| compound | system | functional | remark | result |
|---|---|---|---|---|
| OH-terminated α-cristobalite SiO2(101) with 4.9 single Si-OH groups per nm² | band of the Hf-Cl stretch of Cl bonded to Hf (2 modes per cell) at the reacting site after the step O-HfCl3* + tBuOH → O-HfCl2(OtBu)* + HCl (earlier: HfCl4 binds at O-H and loses Cl as HCl), in-plane cell area of 1.6 nm² | r2SCAN+rVV10 | the product may have lower forms | mean length of the stretching bonds 2.351 Å; Cartesian force constant between the bond's two atoms (along the bond) 12.3 eV/Å² |
| uncovered (0001) face of ruthenium | band of the symmetric W-F stretch of F bonded to Ru and W (one mode per cell) at the reacting site before the step WF4* → WF3* + F* (earlier: WF6 dissociates at its bond to F, then the fragment gives F to the face), in-plane cell area of 1.0 nm² | rev-vdW-DF2 | - | mean length of the stretching bonds 1.949 Å |